DFT (LDA) gives Fe1 Mn3 [No. 194] (remark: doubtful: it includes the strain energy of another functional's geometry) an enthalpy of formation of -0.09 eV per atom.
DFT-r2SCAN predicts that copper replacing nickel (site 2 of 2) in Ni3 O8 V2 [No. 64] (substituted fraction x = 1/6) (remark: doubtful: two programs disagree under PBEsol) has a total magnetic moment per cell of 11 μB.
HISS predicts that a (100)-oriented Ag1 Mg1 Zn2 surface [No. 119] (4.1 Å slab) has a calculated energy gap of 0.00 eV.
MACE-MPA-0 (machine-learned potential) gives a neutral zinc-on-copper antisite in Al1 Ba1 Cu1 Zn1 [No. 160] (32-atom supercell, elemental reference states) an E_f of 0.08 eV.